LDA + Kubo-Greenwood on PBEsol geometries gives amorphous solid Ta60N15O25 (melt-and-quench structure, atoms held fixed) (remark: the same calculation in r2SCAN missed its lab check on glasses; the true value may be far higher, owing to localization; a learned potential made the glass) a ρ(T → 0) of 279 μΩ-cm.

rev-vdW-DF2 gives RhCp(CO)2 adsorbed on Rh(211) precovered with 7.3 CO per nm² (lateral cell area: 1.78 nm²) (remark: this method missed its lab check on clean surfaces) an adsorption energy, with more negative values meaning stronger binding of -3.48 eV.

transition-state theory on r2SCAN+rVV10 with RPBE's prefactor gives a single Cl adatom on Ni(100) (remark: this method missed its lab check on barriers) an adatom hop rate per path along the easy diffusion direction at 25 °C of 1.3e+07 s⁻¹, an adatom hop rate per path along the easy diffusion direction at 100 °C of 1.3e+08 s⁻¹, an adatom hop rate per path along the easy diffusion direction at 250 °C of 1.9e+09 s⁻¹ and an adatom hop rate per path along the easy diffusion direction at 400 °C of 8.4e+09 s⁻¹.

PBEsol on r2SCAN geometries gives an isolated Ga atom dissolved in a-SiOₓ of composition x = 1.75 (charge q = +1, average of all cells) (remark: not checked against measurements; the glass is a bond-switching model) an energy barrier to migrate 10 Å from the most stable site of 0.53 eV.

r2SCAN+rVV10 predicts that Y-Mo co-doped Pbcn HfO2 (6.25 cat.% Y, 3.12 cat.% Mo) (zero stress, one Hf29Y2MoO64 special quasirandom structure (SQS)) has a V/N_cation of 36.68 Å^3.

HSE06 on r2SCAN geometries predicts that an O atom (bonded to 3 In; 3.30 Å from the defect) at an O vacancy holding one H (charge +1; as H on metal; the missing O was bonded to 4 In; nearest metals In at 2.3 Å, In at 2.4 Å, In at 2.5 Å, In at 2.6 Å and In at 3.5 Å) in In2O3 with an amorphous structure (remark: such values missed their lab check; a learned potential made the glass) has a C_Q(¹⁷O) of 5.75 MHz.

r2SCAN with half a core hole gives an O atom (neighbours In at 2.05 Å (which has 6 O), In at 2.09 Å (5 O), In at 2.13 Å (6 O), In at 2.45 Å (6 O)) in amorphous In-Zn oxide (In:Zn = 2:1) (defect-free, quenched sample 3, 1 eV broadening, energy scale calibrated to ZnO's measured peak) (remark: such values missed their lab check; a learned potential made the glass) a rising-edge energy at 0.25 Mb in the O K-edge absorption spectrum of 531.58 eV, a center of gravity of the O K-edge absorption from 528 to 548 eV of 538.69 eV, an energy position of peak 1 of 4 in the O K-edge X-ray absorption near-edge structure of 533.6 eV, a photon energy of O K-edge absorption peak 2 of 4 of 537.0 eV, a position of the 3rd of 4 oxygen K-edge X-ray absorption peaks of 539.2 eV and an E_peak (O K-edge XAS, peak 4 of 4) of 543.7 eV.

r2SCAN meta-GGA gives the recoil ejection of SiCl from the surface of dimerized Si0.5Ge0.5(100) (2×1) with one Cl adsorbed on every dimer atom (kick 25° from the outward normal at a random open azimuth to the group SiCl as a whole, which has 3 Si-Ge bonds to the surface and whose Si lies 2.03 Å below the highest atom, 1.22 nm² cell at 0 K) (remark: Bader's method divides the host's own bonds unreliably) a Bader effective charge of the struck silicon atom before momentum transfer of 1.02 e and a mean Bader charge on the bonded Ge neighbors before the kick of -0.06 e.

ωB97M-V/C-PCM//B3LYP-D4 predicts that aqueous HF-mediated cleavage of Si-O in SiF3-OAl(OH)3⁻, a cluster mimicking Al silicate (3 additional explicit H₂O, etchant at 1 mol L⁻¹, associative reaction path) (remark: this method missed its lab check; includes the metal's uptake of water; the metal may hold too few waters; forms with a further bridge, which can be much lower, were left out) has a Gibbs free energy of the reactant complex relative to the separated reactants at 25 °C of -1.1 kJ/mol, a Gibbs free energy of the first transition state (Si-F bond formation) relative to the separated reactants at 25 °C of 16.2 kJ/mol, a relative free energy ΔG of the adduct IM1 at 25 °C (separated reactants taken as zero) of -11.1 kJ/mol, a Gibbs free energy change from the isolated reactants to the second transition state (involving 2 H transfers) at 25 °C of 5.6 kJ/mol, a G_rel of intermediate 2 (adduct, 25 °C, reference: reactants at infinite separation) of -6.4 kJ/mol and a free-energy change at 25 °C on going from the isolated reactants to the third transition state (formation of the Si-O bond) of 3.9 kJ/mol.

PBE0-D3(BJ)/SMD//B3LYP-D4 gives OH⁻-induced Si–Si cleavage of SiF3-SiH2F in water (cluster model for Si) (3 additional explicit H₂O, etchant at 1 mol L⁻¹, associative reaction path) (remark: this method missed its lab check; the change with temperature is unreliable) a log10 of the reaction rate per bond in 1/s from the Eyring equation at 80 °C with 1 M etchant of 1.1.

r2SCAN+rVV10 gives the reaction O-H* + Sn(iPr)(NMe2)3 → O-Sn(iPr)(NMe2)2* + HNMe2 (first ligand exchange) on amorphous InGaZnO4 with 6.9 OH per nm² (1.16 nm² cell) (remark: this method missed its lab check on barriers; a barrierless path may exist; one patch of a glass that a learned potential made) an activation energy from the adsorbed state of 0.13 eV, an ETS relative to the separated reactants of -1.58 eV, an Ea,rev (from adsorbed products) of 0.78 eV and an effective barrier with desorption included (largest climb from any state to a later one along the reaction path) of 0.57 eV.

RPBE ΔSCF on r2SCAN+rVV10 geometries gives a Cl atom (in Cl4W; bonded to W, and to 2 Co of the surface; Cl-W 2.43 Å, Cl-surface Co 2.49 to 2.55 Å) of reacted WCl6 (split into Cl4W (on Co) and 2 × Cl (on Co)) on clean Co(0001) (coverage = 1.19/nm2) (remark: its lab check passed, but had no case like this; other products may be lower) a binding energy of the Cl 2p3/2 photoemission line (zero at the Fermi level, calibrated using one measured line) of 199.10 eV.

RPBE on r2SCAN geometries predicts that one impact of a neutral 50 eV Ar atom on silanol-bearing α-cristobalite SiO2(101) (4.9 single SiOH/nm²) (incident along the normal, aimed at a point 0.1 Å from the highest Si atom, on a line that passes 0.87 Å from O at the top and 1.68 Å from H 0.1 Å above the top, slab at 0 K) (remark: not checked against measurements; a longer run might end differently; one trajectory, not a mean) has a post-impact energy of the relaxed slab and all species leaving it, kinetic energy excluded, with respect to the original slab and the isolated projectile of 7.53 eV.

binary-encounter-Bethe (BEB) theory on G0W0 levels//ωB97X-D3(BJ) predicts that gaseous In(O2CH) (name: (formato)indium) (remark: not checked against measurements) has a total cross section for ionization by electron impact at 10 eV of 0.0979 Å², a total cross section for ionization by electron impact at 12 eV of 0.530 Å², a total cross section for ionization by electron impact at 15 eV of 1.47 Å², a total cross section for ionization by electron impact at 20 eV of 3.25 Å², a total cross section for ionization by electron impact at 30 eV of 5.94 Å² and a total cross section for ionization by electron impact at 50 eV of 8.63 Å².

ωB97X-D3(BJ) predicts that gaseous Zr(OMe)3(OSiMe3) (name: trimethoxo(trimethylsiloxo)zirconium) has a Hirshfeld atomic charge of Zr of 0.89 e, a Hirshfeld partial charge of each methoxide ligand of -0.21 e and a Hirshfeld charge on the trimethylsiloxo ligand of -0.25 e.

PBEsol on HSE06 geometries predicts that yttrium at the hafnium position adjacent to aluminum at the silicon position in tetragonal hafnium silicate (HfSiO4) in #141 (charge -1, spin 1/2, about Cs symmetry, nucleus: Si with 4 O at 1.62 to 1.63 Å, 3.49 Å from the atom with the most spin, mean of 2 alike) (remark: the isotropic part lacks core polarization) has a ²⁹Si Fermi contact term of 1.87 MHz and a ²⁹Si anisotropic hyperfine parameter b (with A∥ = a + 2b) of -0.20 MHz.

r2SCAN on HSE06 geometries gives Be on Si's site next to Sc on Si's site in 4H-SiC in P63mc (4H polytype, charge -2, spin 1/2, on the hexagonal site of Si and the quasi-cubic site of Si, about Cs symmetry, nucleus: Sc with 5 C at 2.10 to 2.79 Å, part of the defect, 2.11 Å from the atom with the most spin) a Voronoi spin population of the atom of 0.106 electrons.

DD-PBE0 on HSE06 geometries gives a carbon-vacancy complex in germanium (Ge) (at the measured lattice, charge -3, spin 1/2, about Cs symmetry, nucleus: Ge with 4 Ge at 2.44 to 2.48 Å, 3.55 Å from the atom with the most spin) a Voronoi spin population of the atom of 0.035 electrons.

TASK predicts that a silicon vacancy near the interface of HfO2/SiO2 on Si0.75Ge0.25(001) coherently strained to Si (d = 7.3 Å from interface 4 on the Si0.75Ge0.25 side, lower Si0.75Ge0.25 (001) face contacting SiO2, 1×Ge + 3×Si coordination) (remark: one site in one model; a nearby site is lower; a lower state of another sort isn't counted; includes a wider rearrangement of the stack; the carrier is trapped on other atoms nearby; not converged with the cell's size; the same calculation in HSE06 missed its lab check) has an effective correlation energy U_eff at charge state 0 of 0.22 eV.

r2SCAN on r2SCAN+rVV10 geometries predicts that a Ni atom (in C3NiO3; bonded to 3 C, and to 3 Al of the surface) of the adsorbed product of the step Ni(CO)4 → Ni(CO)3* + CO* on clean Al(111) (coverage = 0.91/nm2) (remark: the product may have lower forms) has a Bader charge on Ni in the ground state of -0.23 e, a Bader charge on core-ionised Ni, counting the hole's positive charge of 0.14 e and a Bader electron gain ΔN of the adsorbate in response to core ionization (overestimates the transferred charge) of 0.53.

PBEsol on rescaled r2SCAN geometries predicts that F_i migration in orthorhombic dimolybdenum carbide (Mo2C) in #60 (remark: not checked against measurements) has a [001] migration barrier ΔE_mig without zero-point vibrational energy (ZPVE) of 0.33 eV and an energy barrier for [001] diffusion with zero-point vibrational energy from r2SCAN of 0.33 eV.

ωB97M-V/SMD//B3LYP-D4 gives the wet-etch reaction in which liquid water breaks the Si-Si bond of silicon modeled as a SiH(SiH3)2-SiH3 cluster (pure water, 6 explicit water molecules added, via the associative pathway) (remark: this method missed its lab check) an electronic energy of the pre-reaction complex with respect to the separated reactants of -24.9 kJ/mol, an electronic energy of the first transition structure (Si–O formation accompanied by 2 H transfers) measured from the reactants at infinite separation of 61.5 kJ/mol, an electronic energy of the intermediate (IM, adduct) relative to the separated-reactant asymptote of 56.9 kJ/mol, a ΔE(TS2) relative to separated reactants, Si-Si bond cleavage with H transfer of 87.3 kJ/mol and an electronic energy of the product complex relative to the isolated reactants of -68.6 kJ/mol.

HSE06 on r2SCAN geometries predicts that a Ga atom (with a share of the trapped electrons; neighbours O at 1.85, 1.90 and 2.00 Å; nearest metal In at 2.61 Å; 2.61 Å from the defect) at interstitial H (charge -1; as a hydroxyl; nearest metals Ga at 2.3 Å, Ga at 2.4 Å, Ga at 2.6 Å, Ga at 2.7 Å and Ga at 2.8 Å) in amorphous phase of In-Ga-Zn-O with 1:4:1 cation stoichiometry (remark: such values missed their lab check; a learned potential made the glass; metals trap two of the electrons, and in HSE06 such forms are almost never as stable as charge +1; includes a lasting rearrangement of the glass) has a ⁷¹Ga NMR quadrupolar coupling parameter C_Q of 20.2 MHz and a ηQ of 0.71.

ωB97M-V/SMD//B3LYP-D4 gives the aqueous oxidation of the Si-H bond of SiH-H on an edge of a ten-atom cage cut from silicon and capped with H, as on a (100) face (a cluster model of silicon) by H2SO5 (3 further explicit waters, etchant at 1 mol/L, its parts already together, one-step oxidation) (remark: this method missed its lab check; B3LYP-D4 and ωB97M-V disagree, so the saddle may be misplaced; probably too high, as this functional overestimates saddles with a long O-O bond) a Gibbs free energy of activation ΔG‡ at 25 °C for the greatest climb from the reactants or any previously reached minimum of 139.8 kJ/mol and a decadic logarithm of the Eyring–Polanyi rate per bond in s⁻¹ at 25 °C with the pre-formed etchant complex at 1 mol dm⁻³ of -11.7.

DFT-LDA gives Al-W co-doped Pbcn HfO2 (12.5 cat.% Al, 6.25 cat.% W) (zero stress, one Hf26Al4W2O64 special quasirandom structure (SQS)) (remark: not checked against measurements) a shortest lattice parameter of the pseudocubic cell of 4.818 Å, an intermediate pseudocubic lattice parameter of 5.075 Å and a max(apc, bpc, cpc) of 5.572 Å.

r2SCAN-D4//ωB97X-D3(BJ) predicts that the protolytic elimination of HF from WO(OH)3F + H2O to form WO(OH)4 in the gas phase (remark: the same calculation in ωB97M-V missed its lab check on activation energies; the saddle lies below the separated products) has an enthalpic barrier at 298 K from infinitely separated reactants along the singlet reaction path of 0.8 kJ/mol.

DD-r2SCAN gives Re on Zn's site in wurtzite ZnO in P63mc (net spin 1 μB at charge +4 and 2 μB at charge +3) (remark: an unsure charge correction) a mass-weighted structural difference ΔQ = (Σ mi ΔR_i²)^½ between charge states +4 and +3 of 3.07 amu^½ Å and a maximum displacement of any atom between the q = +4 and q = +3 geometries of 0.19 Å.

harmonic transition-state theory on rev-vdW-DF2 predicts that scission of surface-bound RuO(OH) into surface-bound RuO and OH on the Al/Ru termination of RuAl(110) (remark: this method missed its lab check on barriers) has a 200 °C forward rate constant, log10(k/s⁻¹) of 6.7, a 300 °C forward rate constant, log10(k/s⁻¹) of 7.8, a 400 °C forward rate constant, log10(k/s⁻¹) of 8.6 and a log10 of the reverse rate constant in s⁻¹ at 300 °C, per site at unit coverages of 8.4.

transition-state theory on PBEsol with r2SCAN+rVV10's prefactor predicts that a single Cu adatom on Pt(111) under 1.5% of biaxial compression (remark: not checked against measurements) has an adatom hop rate per path along the easy diffusion direction at 25 °C of 2.1e+09 s⁻¹, an adatom hop rate per path along the easy diffusion direction at 100 °C of 8.7e+09 s⁻¹, an adatom hop rate per path along the easy diffusion direction at 250 °C of 4.4e+10 s⁻¹ and an adatom hop rate per path along the easy diffusion direction at 400 °C of 1.1e+11 s⁻¹.

DFT (PBEsol) predicts that the band of the O-H stretch of OH bonded to two Al (one mode per cell) at the reacting site after the step O-SiMe3* + AlMe3 → O-AlMe2* + SiMe4 (earlier: SiMe3(NMe2) binds at O-H and loses NMe2 as HNMe2) on hydroxylated α-Al2O3(0001) slab bearing 15.3 bridging OH per square nanometer of surface (A_cell = 1.4 nm²) (remark: such values missed their lab check in r2SCAN+rVV10; the product may have lower forms) has a harmonic vibrational frequency of 3755 cm-1.

LAK on r2SCAN geometries gives an O atom (bonded to 1 In and 3 Ga; to 1 In and 2 Ga without the defect; 2.64 Å from the defect) at an O vacancy with two H 4.0 and 5.8 Å away (charge +2; as one H on metal and a hydroxyl; the missing O was bonded to 3 Ga; the metals nearest to the vacant site are Ga at 2.1 Å, Ga at 2.2 Å, Ga at 2.6 Å, Ga at 2.8 Å and Ga at 3.0 Å) in amorphous InGaO_x (In/Ga = 1/5) (remark: such values missed their lab check; a learned potential made the glass; includes a lasting rearrangement of the glass) a C_Q(¹⁷O) of 2.17 MHz.

r2SCAN on HSE06 geometries gives C on O's site next to Zr on Hf's site in monoclinic HfO2 in P21/c (charge -1, spin 1/2, on the O site with 4 Hf at a mean 2.20 Å, about C1 symmetry, nucleus: O with 4 Hf at 2.13 to 2.28 Å, 2.66 Å from the atom with the most spin) (remark: this charge is never the stable one; in a test radical the isotropic part was over 25% off the all-electron value) an isotropic ¹⁷O hyperfine constant A_iso of -9.86 MHz and a uniaxial hyperfine constant b of the oxygen-17 nucleus (A∥ = a + 2b) of -4.86 MHz.